We ran DFT-HSE06 on a gallium-on-zinc antisite defect adjacent to an oxygen interstitial in ZnGaInO$_4$ (space group P2/m) (Ga and Zn ordered in rows, charge 0, spin 1/2, about C1 symmetry, nucleus: Ga with 5 O at 1.88 to 1.92 Å, part of the defect, 1.88 Å from the atom with the most spin) (remark: this charge is never the stable one) and found that its quadrupole coupling eQVzz/h of ⁶⁹Ga is 24.3 MHz, its field-gradient asymmetry η is 0.69, its net spin on the atom (in its Voronoi cell) is -0.009 electrons, its net s spin on the atom (in its PAW sphere) is -0.006 electrons, its net p spin on the atom (in its PAW sphere) is -0.008 electrons and its net d spin on the atom (in its PAW sphere) is 0.002 electrons. When the gas-phase ion-pair formation e⁻ + MoO2EtCl → MoO2Cl⁻ + C2H5⁺ + e⁻ is calculated with B2GP-PLYP-D3(BJ)//ωB97X-D3(BJ) (remark: not checked against measurements; a ground state's spin is unsure), the thermochemical threshold energy at 0 K is 8.77 eV. We ran PBE0-D3(BJ)//ωB97X-D3(BJ) on the gas-phase ligand-exchange reaction SiH$_3$N(CH$_3$)$_2$ + BH$_3$ → SiH$_4$ + BH$_2$N(CH$_3$)$_2$ (remark: not checked against measurements) and found that its reaction enthalpy at 298 K is -128.3 kJ/mol. We ran HSE06 on r2SCAN+rVV10 geometries on a free-standing (001) film of 2 cation layers cut from tetragonal (P42/nmc) HfO2 (indexed on a 3.6 × 3.6 × 5.2 Å cell, in-plane lattice relaxed, with areas as cut, bare, held to its symmetry) (remark: not checked against measurements; keeps its phase only while its symmetry is held) and found that its surface energy (mean of both faces) is 0.6 J/m2, its energy relative to the bulk monoclinic (P21/c) phase is 625.8 meV per cation and its magnitude of the difference between its faces' vacuum levels is 0.00 eV. When an O atom (bonded to 3 In; 3.08 Å from the defect) (the higher in coupling of 2 such) at an O vacancy holding one H (charge -1; as H on metal; the missing O was bonded to 3 In; nearest metals In at 2.1 Å, In at 2.4 Å, In at 2.5 Å, In at 3.2 Å and In at 3.6 Å) in amorphous In$_2$O$_3$ is calculated with DFT-r2SCAN (remark: such values missed their lab check; a learned potential made the glass; it may ionize in a larger cell; metals trap two of the electrons, and in HSE06 such forms are almost never as stable as charge +1; includes a lasting rearrangement of the glass), the quadrupole coupling C_Q of ¹⁷O is 3.91 MHz and the field-gradient asymmetry η is 0.36. We ran harmonic transition-state theory on r2SCAN+rVV10//rev-vdW-DF2 on the MoHO$_2$F* + H* → MoO$_2$F* + H$_2$* step on the (110) surface of Mo (remark: the same calculation in rev-vdW-DF2 missed its lab check on barriers; only an estimate, as no saddle converged) and found that its log10 of the forward rate constant in s⁻¹ (200 °C, per site at unit coverages) is -4.4, its log10 of the forward rate constant in s⁻¹ (300 °C, per site at unit coverages) is -1.2, its log10 of the forward rate constant in s⁻¹ (400 °C, per site at unit coverages) is 1.1 and its log10 of the backward rate constant in s⁻¹ (300 °C, per site at unit coverages) is 6.0. When MoO2Cl2 adsorbed on a full inhibitor layer of (diethylamino)trimethylsilane (bound by SiMe3(NEt2) + H* → SiC3H9* + C4H11N; 2.8 per nm²), less one molecule per cell, on amorphous SiO2 with 4.1 OH per nm² (1.45 nm² cell) is calculated with HSE06-D3(BJ)//r2SCAN+rVV10 (remark: not checked against measurements; one patch of a glass that a learned potential made; the slab has a lower form), the molecular adsorption energy (negative if bound) is -0.63 eV. When the CH$_3$OH* + Cl* → CH$_3$O* + HCl* step on the (111) surface of Ir is calculated with r2SCAN+rVV10//rev-vdW-DF2 (remark: not checked against measurements), the reaction energy (each species adsorbed separately) is 1.45 eV. We ran r2SCAN+rVV10//rev-vdW-DF2 on the reaction HCl* → Cl* + H* on Rh(111) precovered with 6.0 I per nm² (1.01 nm² cell) (remark: the same calculation in rev-vdW-DF2 missed its lab check on clean surfaces' barriers; any barrier to entering the layer is left out; the slab's lower magnetic state isn't used) and found that its energy of the transition state relative to the gas-phase reactant is -0.37 eV. When the gas-phase ion-pair formation e⁻ + GaMe(OH2) → Ga(OH2)⁺ + CH3⁻ + e⁻ is calculated with ωB97M-V//ωB97X-D3(BJ) (remark: not checked against measurements), the thermochemical threshold energy at 0 K is 7.70 eV. We ran scalar-relativistic MP2 on a single gas-phase pair of neutral B and Mn atoms (lowest electronic state found, relative to the separate atoms) (remark: not checked against measurements; less sure, as one determinant describes the pair poorly; far from CCSD(T), as second order isn't enough) and found that its interaction energy (1.5 Å apart) is -1.271 eV. When the aqueous cleavage of the Ge-Ge bond of Ge(GeH3)(OH)2-GeH3 (a cluster model of germanium) by HF with H3O⁺ (3 further explicit waters, etchant at 1 mol/L, its parts already together, associative path) is calculated with LC-ωPBE-D3(BJ)/SMD//B3LYP-D4 (remark: this method missed its lab check; ωB97M-V's barriers for Ge and SiGe are far above those from measured etch rates), the Gibbs energy barrier at 25 °C (largest rise from the reactants or any minimum reached first, even off the path) is 163.6 kJ/mol and the log10 of the Eyring rate per bond in s⁻¹ (25 °C, 1 mol/L of preassociated etchant) is -15.9. When trimethylaluminium adsorbed on a full inhibitor layer of (dimethylamino)trimethylsilane (bound by SiMe3(NMe2) → SiC5H14N* + ½ H2; 2.0 per nm²) on clean (110) surface of tungsten (1.48 nm² cell, gas at 10 Pa) is calculated with transition-state theory on rev-vdW-DF2//r2SCAN+rVV10 (remark: not checked against measurements; with estimated vibrations), the log10 of the equilibrium fractional coverage by the intact molecule, ignoring reactions (250 °C) is -8.3. When aluminum replacing silicon in sinoite (Si$_2$N$_2$O) (charge 0, spin 1/2, about C1 symmetry, nucleus: O with 2 Si at 1.61 to 1.64 Å, 2.72 Å from the atom with the most spin) is calculated with DFT-HSE06, the principal ¹⁷O hyperfine value (smallest in size) is 1.39 MHz, the principal ¹⁷O hyperfine value (middle in size) is 1.50 MHz, the principal ¹⁷O hyperfine value (largest in size) is -14.1 MHz and the core-polarization part of the isotropic ¹⁷O hyperfine coupling is 4.07 MHz. We ran one-shot HSE06 on r2SCAN+rVV10 orbitals and geometries on a free-standing (111) film of 2 cation layers cut from monoclinic (P21/c) ZrO2 (with 4 × (O replaced by 2 F) on each face per 49 Å² cell) (remark: not checked against measurements; the k-mesh can miss a band edge) and found that its ionisation energy (mean of both faces) is 10.96 eV, its electron affinity (mean of both faces) is 4.72 eV and its theoretical band gap (counting any surface states) is 6.2 eV. When the etch step *PtO + *O → PtO2(g) (the Pt is an adatom, and takes O from the terrace) on Pt(111) with 0.9×10¹⁴ cm⁻² O adsorbed on the terrace (1.07 nm² cell) is calculated with r2SCAN+rVV10 (remark: not checked against measurements; a structure isn't fully relaxed; its electronic state is in doubt), the reaction energy (to the adsorbed product in its lowest form found) is -0.48 eV and the desorption energy of the gaseous product (from its lowest adsorbed form found) is 3.48 eV.